Simulation summary

At the DFT (PBE) level, orthorhombic niobium(V) oxide (space group Pmmn, #59) (+0.75% biaxial strain in the (010) plane) shows a computed band gap of 2.20 eV. Experimentally, unstrained Nb2O5 (amorphous) has a band gap of 3.4 eV.
At the DFT (PBE) level, Ca2FeI6 (space group Fm-3m) (remark: doubtful) shows a density of states within about 0.2 eV of the Fermi level of 0.149 states/eV per atom.
According to r2SCAN meta-GGA, cubic tetranickel nitride has a lowest optical phonon at the zone centre (negative if imaginary) of 130.3 cm⁻¹.
At the DFT (PBEsol) level, 2H-zinc(II) selenide shows a computed smallest direct gap of 1.291 eV. In the lab, it shows a band gap of 2.8 eV (wurtzite, 300 K, direct).
According to DFT (PBEsol), rhombohedral Nb4CrCN4 (space group R3m, #160) (remark: doubtful: it includes the strain energy of another functional's geometry) has a formation energy of -0.99 eV/atom.
At the r2SCAN meta-GGA level, hexagonal TiRuP (space group P-62m, #189) (remark: doubtful: it includes the strain energy of another functional's geometry) shows a formation energy of -1.09 eV/atom.
According to SevenNet-l3i5 (machine-learned potential), hexagonal gadolinia (space group P6/mmm, #191) has a formation energy of -3.27 eV/atom. Experimentally, Gd2O3 (Ia-3) has a formation enthalpy of -1819.6 kJ/mol, or -3.7718 eV/atom (298.15 K).
At the PET-MAD-S 1.6+D3(BJ) (machine-learned potential) level, trigonal tellurium (space group P3121, #152) shows a bulk modulus of 22 GPa. As measured, it has a bulk modulus of 22 GPa (trigonal).